According to DFT-PBEsol, Tb2PtAl4Ge2 (I4/mmm) has a room-temperature resistivity of 27 micro-ohm cm.

At the Boltzmann equation in r²SCAN+U level, Li3Al2CrO6 (C2/m, #12) shows a relative contribution of phonon coherences to the lattice thermal conductivity at 300 K (BTE, r2SCAN+U) of 5.70 % and an average frequency-normalised phonon broadening at 300 K from r2SCAN+U Boltzmann transport calculations of 1.64 %.

According to DFT (r2SCAN), Li5Ag (C2/m, #12) has a defect-free London length λL calculated with r2SCAN, including the spin-orbit correction if any of 40 nm, a r2SCAN superconducting coherence length in the clean limit, including any spin-orbit correction of 1577 nm, a λep⟨(ħω)²⟩ of 246.7 meV² and a r2SCAN logarithmically averaged phonon energy ħω_log, with the spin-orbit coupling correction if any of 15.0 meV.

At the hybrid DFT (HSE06) level, Mg2NbN3 (C2/c) shows a BTE-calculated a-axis lattice thermal conductivity κL at T = 300 K at the HSE06 level of 27.36 W/m-K, a lattice thermal conductivity along the b axis at 300 K from the Boltzmann transport equation with HSE06 of 13.47 W/m-K, a lattice thermal conductivity along the c axis at 300 K (BTE, HSE06) of 26.91 W/m-K, a phonon mean-free-path at a normalised accumulated thermal conductivity of 0.5 at 300 K (Peierls–Boltzmann equation, HSE06) of 107.8 nm, an isotropic average of κl at 300 K in the absence of isotopic disorder (HSE06 Boltzmann transport calculation) of 20.05 W/m-K and a four-phonon scattering rate normalized to the total rate for heat-carrying phonons at 300 K (BTE at the HSE06 level) of 4.1 %.